First-principles data

Ag2Si2Sr (space group I4/mmm, No. 139), neutral Ag on the Si site (Ag_Si), simulation box of 25 atoms | DFT (PBEsol) | average DOS within approximately ±0.4 eV of the Fermi level: 0.334 states/eV per atom
PtSnTe4 (space group Imma, No. 74) | DFT (r2SCAN) | average DOS within approximately ±0.4 eV of the Fermi level: 0.372 states/eV per atom
WMoN2 (space group P3m1), under -2% of biaxial strain in the (0001) plane | PW91 | average DOS within approximately ±0.4 eV of the Fermi level: 0.384 states/eV per atom
Co3Rh3Ti2 (space group P-4m2, No. 115) | WC | average DOS within approximately ±0.4 eV of the Fermi level: 1.169 states/eV per atom | spin polarisation near the Fermi level: -23.21 % | largest atomic spin magnetic moment: 0.993 μ_B
Al5TaTi2 (space group P4/mmm, No. 123), neutral Al vacancy (V_Al) (next to 8 Al and 4 Ti), simulation box of 32 atoms | DFT (PBE) | average DOS within approximately ±0.4 eV of the Fermi level: 0.593 states/eV per atom
HgO3Re (space group Pm-3m, No. 221) | DFT (PBEsol) | average DOS within approximately ±0.4 eV of the Fermi level: 0.527 states/eV per atom
AlI2Pd4Ru (space group I4/mmm, No. 139), neutral Ru vacancy (V_Ru), simulation box of 32 atoms | PBE+D3(BJ) | average DOS within approximately ±0.4 eV of the Fermi level: 0.778 states/eV per atom
GeNiPtSi (space group Pm, No. 6) | DFT (PBE) | average DOS within approximately ±0.4 eV of the Fermi level: 0.300 states/eV per atom
CHfNTa (space group R3m, No. 160) | DFT (LDA) | average DOS within approximately ±0.4 eV of the Fermi level: 0.287 states/eV per atom
Au2PTe3I2 (space group Pm), Se substituting for Te (site 3 of 3), under -1% of biaxial strain in the (001) plane (on the ordered crystal's own axes), 16.7% Se | LAK (remark: doubtful) | average DOS within approximately ±0.4 eV of the Fermi level: 0.351 states/eV per atom
NZr (space group I4/mmm, No. 139), substitutional vanadium impurity at the Zr site, (001)-oriented, in-plane biaxial strain of +3%, 1 of 16 sites doped | DFT (PBE) | average DOS within approximately ±0.4 eV of the Fermi level: 0.368 states/eV per atom | spin polarisation near the Fermi level: 3.90 % | net μ_spin per cell: 1.214 μ_B | largest atomic spin magnetic moment: 1.634 μ_B
HfSi8TaTi2 (space group Pm, No. 6), neutral Hf on the Ti site (Hf_Ti) (site 2 of 2), simulation box of 24 atoms | DFT (PBEsol) | average DOS within approximately ±0.4 eV of the Fermi level: 0.350 states/eV per atom
PbSn (space group F-43m), neutral Pb vacancy, 32-atom cell | DFT (PBE) (remark: doubtful) | average DOS within approximately ±0.4 eV of the Fermi level: 0.463 states/eV per atom
CuO (space group P42/mmc, No. 131), substitutional Cl impurity at the O site (Cl_O), substituted fraction x = 1/16 | SCAN | average DOS within approximately ±0.4 eV of the Fermi level: 0.565 states/eV per atom
costibite CoSbS (space group Pmn21), Mn substituting for Co, 1 in 8 | DFT (PBEsol) | average DOS within approximately ±0.4 eV of the Fermi level: 0.331 states/eV per atom | spin polarisation near the Fermi level: -18.15 % | net μ_spin per cell: 1.279 μ_B | largest atomic spin magnetic moment: 1.319 μ_B
Hg2La (space group P6/mmm, No. 191), neutral interstitial O (O_i), -1% biaxial strain in the (0001) plane, 36-atom supercell | WC | average DOS within approximately ±0.4 eV of the Fermi level: 0.660 states/eV per atom